With LDA, we obtain for Mg on the Ti site (Mg_Ti) in Al3NiPtTi in Amm2, orthorhombic (25% Mg substitution) a density of states within about 0.4 eV of the Fermi energy of 0.521 states/eV per atom. Calculations on Pb on the Al site (Pb_Al) (6-fold site) in Al3S4 in I4_1/amd, tetragonal (1-in-12 replacement) with PBE yield a density of states within about 0.4 eV of the Fermi energy of 0.210 states/eV per atom. With PBEsol, we obtain for RuIrO4 in Cmmm (under -1.5% of biaxial strain in the (100) plane ({110} on the underlying tetragonal axes)) a density of states within about 0.4 eV of the Fermi energy of 0.487 states/eV per atom. Calculations on P on the B site (P_B) in orthorhombic OsB2 in Pmmn, orthorhombic (1-in-16 replacement) with LAK yield a density of states within about 0.4 eV of the Fermi energy of 0.204 states/eV per atom. Calculations on Si on the Ge site (Si_Ge) in Mn3Ge in Pm-3m, cubic (25% Si substitution) with revPBE yield a density of states within about 0.4 eV of the Fermi energy of 1.038 states/eV per atom, a spin polarization near the Fermi level of 47.33 %, a net spin magnetic moment per cell of 20.23 μB and a max. atomic spin moment m_s of 1.696 μB. With PBEsol, we obtain for CoNi3Ag4Cu8 in P3m1 a density of states within about 0.4 eV of the Fermi energy of 0.700 states/eV per atom, a spin polarization near the Fermi level of -39.07 %, a max. atomic spin moment m_s of 1.689 μB and an E_mix (ref. CoAgCu2 and NiAgCu2, both P3m1) of 7.064 meV per atom. With MS2, we obtain for a neutral interstitial O atom (O_i) in CrB-type CaSi (supercell of 32 atoms) a density of states within about 0.4 eV of the Fermi energy of 0.328 states/eV per atom. Calculations on Sb on the Bi site (Sb_Bi) in Bi2Cs in Fd-3m, cubic (1-in-16 replacement) with PBEsol (remark: doubtful) yield a density of states within about 0.4 eV of the Fermi energy of 0.469 states/eV per atom. Calculations on I on the S site (I_S) (site 3 of 4) in ordered Zr0.5Ti0.5SeS in P3m1, trigonal (1-in-12 replacement) with r2SCAN+rVV10 yield a density of states within about 0.4 eV of the Fermi energy of 0.239 states/eV per atom. With AM05, we obtain for Pt on the Pd site (Pt_Pd) in SnPd2Li in Fm-3m, cubic (1-in-16 replacement) a density of states within about 0.4 eV of the Fermi energy of 0.404 states/eV per atom. Calculations on NbZrTiHfO8 in P2, monoclinic with WC yield a density of states within about 0.4 eV of the Fermi energy of 0.328 states/eV per atom, a spin polarization near the Fermi level of 54.80 % and a max. atomic spin moment m_s of 0.390 μB. With r²SCAN, we obtain for Ga on the Ge site (Ga_Ge) in ordered Ge0.5SiSn0.5C in P3m1, trigonal (1-in-9 replacement) a density of states within about 0.4 eV of the Fermi energy of 0.097 states/eV per atom. Calculations on a neutral Te interstitial in GeSb2Te4 in R-3m (28-atom cell) with PBEsol yield a density of states within about 0.4 eV of the Fermi energy of 0.477 states/eV per atom. With rev-vdW-DF2, we obtain for PbSiSe3 in R3m, rhombohedral a density of states within about 0.4 eV of the Fermi energy of 0.230 states/eV per atom. Calculations on a neutral missing Th atom (v_Th) in AuTh in Cmcm, orthorhombic (24-atom simulation cell, +1.5% equibiaxial strain parallel to (001)) with PBEsol yield a density of states within about 0.4 eV of the Fermi energy of 1.064 states/eV per atom. With AM05, we obtain for Zn on the Ni site (Zn_Ni) (4-fold site) in Ni2LaAs2 in Cmme, orthorhombic (1-in-12 replacement) a density of states within about 0.4 eV of the Fermi energy of 0.441 states/eV per atom.